Crystal, System, Functional, Remark, Result
clean Ru(0001) surface, "reaction Ru(tmm)(CO)3 → C7H5O3Ru* + H* (by C-H scission; Ru(tmm)(CO)3 = tricarbonyl(trimethylenemethane)ruthenium) at a full inhibitor layer of diethyl sulfide (bound by Et2S → C2H5S* + C2H5*; 2.5 per nm²), 1.57 nm² of surface per supercell", rev-vdW-DF2//r2SCAN+rVV10, "not checked against measurements; from a constrained structure, not a true saddle; the inhibitors move aside, over an unknown barrier; the top may be a constrained point on the way into the layer", "saddle-point energy relative to the isolated reactants 0.69 eV; E_TS(inhibited) − E_TS(uninhibited), each at its best site 3.72 eV"
clean W(110) surface, "reaction C8H10N* + H2O → PhNMe2 + OH* at a full inhibitor layer of N,N-dimethylaniline (bound by PhNMe2 → C8H10N* + ½ H2; 2.0 per nm²), 1.48 nm² of surface per supercell", r2SCAN+rVV10, -, Bader charge of the reacting N atom at the transition state -1.10 e; Bader charge of the reacting O atom at the transition state -1.20 e; Bader charge of the reacting H atom at the transition state 0.36 e